Simulation summary

Q: What does r2SCAN meta-GGA give for ZnO:Mn (P6₃mc) with [Mn] = 5.9×10²⁰ cm⁻³ (1.39% of Zn sites) (periodic array of neutral dopants, at the undoped r2SCAN lattice, no spin-orbit coupling) (remark: not checked against measurements)?
A: The band velocity relative to the undoped band's (corrected for the array's band folding, conduction band, at the level that one electron per dopant would reach) is 1, the spectral weight kept by the unfolded band (conduction band, at the level that one electron per dopant would reach) is 99 %, the share of the band on Mn (conduction band, at the level that one electron per dopant would reach) is 0.7 % and the share of the band on the replaced atom before doping (conduction band, at the level that one electron per dopant would reach) is 0.6 %.

Task: estimate the TASK on r²SCAN geometries result for Se-doped GaAlAs₂ (P-4m2, 3.12% of As sites substituted, 6.8×10²⁰ cm⁻³) (ordered alloy, periodic array of neutral dopants, at the undoped r2SCAN lattice, no spin-orbit coupling) (remark: not checked against measurements).
Answer: band velocity relative to the undoped band's (corrected for the array's band folding, at the Fermi surface) 0.99, spectral weight kept by the unfolded band (at the Fermi surface) 93 %, share of the band on Se (at the Fermi surface) 3.0 % and share of the band on the replaced atom before doping (at the Fermi surface) 1.2 %

Q: What does TASK on r²SCAN geometries give for ZnTe (F-43m) with Br on 1.56% of the Te sites (2.8×10²⁰ cm⁻³) (periodic array of neutral dopants, at the undoped r2SCAN+rVV10 lattice, no spin-orbit coupling) (remark: not checked against measurements)?
A: The band velocity relative to the undoped band's (corrected for the array's band folding, at the Fermi surface) is 0.99, the spectral weight kept by the unfolded band (at the Fermi surface) is 97 %, the share of the band on Br (at the Fermi surface) is 1.1 % and the share of the band on the replaced atom before doping (at the Fermi surface) is 0.7 %.

Q: What does HSE06 on r²SCAN geometries give for bulk CdTe (F-43m) in which 6.25% of the tellurium sites are occupied by arsenic (impurity density 9.0×10²⁰ cm⁻³) (periodic array of neutral dopants, at the undoped r2SCAN+rVV10 lattice, no spin-orbit coupling) (remark: not checked against measurements)?
A: The band velocity relative to the undoped band's (corrected for the array's band folding, at the Fermi surface) is 1.02, the spectral weight kept by the unfolded band (at the Fermi surface) is 82 %, the share of the band on As (at the Fermi surface) is 10 % and the share of the band on the replaced atom before doping (at the Fermi surface) is 5.3 %.

Q: What does r2SCAN meta-GGA give for bulk AlSb (F-43m) in which 3.12% of the aluminum sites are occupied by magnesium (impurity density 5.4×10²⁰ cm⁻³) (periodic array of neutral dopants, at the undoped r2SCAN+rVV10 lattice, no spin-orbit coupling) (remark: not checked against measurements)?
A: The band velocity relative to the undoped band's (corrected for the array's band folding, at the Fermi surface) is 0.96, the spectral weight kept by the unfolded band (at the Fermi surface) is 91 %, the share of the band on Mg (at the Fermi surface) is 0.6 % and the share of the band on the replaced atom before doping (at the Fermi surface) is 0.4 %.

Q: What does r2SCAN meta-GGA give for wz-CdS (P6_3mc) with Br substituting on 6.25% of the S sites, 1.2×10²¹ cm⁻³ (periodic array of neutral dopants, at the undoped r2SCAN+rVV10 lattice, no spin-orbit coupling) (remark: not checked against measurements)?
A: The band velocity relative to the undoped band's (corrected for the array's band folding, at the Fermi surface) is 0.99, the spectral weight kept by the unfolded band (at the Fermi surface) is 96 %, the share of the band on Br (at the Fermi surface) is 3.1 % and the share of the band on the replaced atom before doping (at the Fermi surface) is 3.4 %.

Q: What does LAK on r²SCAN geometries give for bulk GaP (F-43m) in which 3.12% of the gallium sites are occupied by boron (impurity density 7.7×10²⁰ cm⁻³) (periodic array of neutral dopants, at the undoped r2SCAN lattice, no spin-orbit coupling) (remark: not checked against measurements)?
A: The band velocity relative to the undoped band's (corrected for the array's band folding, conduction band, at the level that one electron per dopant would reach) is 0.95, the spectral weight kept by the unfolded band (conduction band, at the level that one electron per dopant would reach) is 83 %, the share of the band on B (conduction band, at the level that one electron per dopant would reach) is 3.0 % and the share of the band on the replaced atom before doping (conduction band, at the level that one electron per dopant would reach) is 1.9 %.

Q: What does r2SCAN meta-GGA give for bulk GaP (F-43m) in which 3.12% of the gallium sites are occupied by silicon (impurity density 7.7×10²⁰ cm⁻³) (periodic array of neutral dopants, at the undoped r2SCAN lattice, no spin-orbit coupling) (remark: not checked against measurements)?
A: The band velocity relative to the undoped band's (corrected for the array's band folding, at the Fermi surface) is 0.95, the spectral weight kept by the unfolded band (at the Fermi surface) is 82 %, the share of the band on Si (at the Fermi surface) is 5.1 % and the share of the band on the replaced atom before doping (at the Fermi surface) is 1.9 %.

Q: What does LAK on r²SCAN geometries give for BAs:Te (F-43m, [Te] = 1.1×10²¹ cm⁻³, 3.12% of the As sublattice) (periodic array of neutral dopants, at the undoped r2SCAN lattice, no spin-orbit coupling) (remark: not checked against measurements)?
A: The band velocity relative to the undoped band's (corrected for the array's band folding, at the Fermi surface) is 0.98, the spectral weight kept by the unfolded band (at the Fermi surface) is 95 %, the share of the band on Te (at the Fermi surface) is 8.2 % and the share of the band on the replaced atom before doping (at the Fermi surface) is 1.8 %.

Q: What does TASK on r²SCAN geometries give for P63mc AlN containing 1.3×10²¹ cm⁻³ of Sc_Al substitutional defects (2.78% of Al sites) (periodic array of neutral dopants, at the undoped r2SCAN lattice, no spin-orbit coupling) (remark: not checked against measurements)?
A: The band velocity relative to the undoped band's (corrected for the array's band folding, conduction band, at the level that one electron per dopant would reach) is 0.90, the spectral weight kept by the unfolded band (conduction band, at the level that one electron per dopant would reach) is 63 %, the share of the band on Sc (conduction band, at the level that one electron per dopant would reach) is 16 % and the share of the band on the replaced atom before doping (conduction band, at the level that one electron per dopant would reach) is 1.7 %.

Q: What does LAK on r²SCAN geometries give for heavily doped InGaZnO₄ (R3m) in which 1.4×10²¹ cerium atoms per cm³ replace 11.1% of the zinc atoms (crystal with Ga and Zn in separate layers, periodic array of neutral dopants, at the undoped r2SCAN lattice, no spin-orbit coupling) (remark: not checked against measurements)?
A: The band velocity relative to the undoped band's (corrected for the array's band folding, at the Fermi surface) is 0.97, the spectral weight kept by the unfolded band (at the Fermi surface) is 93 %, the share of the band on Ce (at the Fermi surface) is 3.2 % and the share of the band on the replaced atom before doping (at the Fermi surface) is 0.9 %.

Q: What does LAK on r²SCAN geometries give for InN (P63mc) with Sn on 2.78% of the In sites (8.9×10²⁰ cm⁻³) (periodic array of neutral dopants, at the undoped r2SCAN lattice, no spin-orbit coupling) (remark: not checked against measurements)?
A: The band velocity relative to the undoped band's (corrected for the array's band folding, at the Fermi surface) is 1, the spectral weight kept by the unfolded band (at the Fermi surface) is 98 %, the share of the band on Sn (at the Fermi surface) is 1.5 % and the share of the band on the replaced atom before doping (at the Fermi surface) is 1.1 %.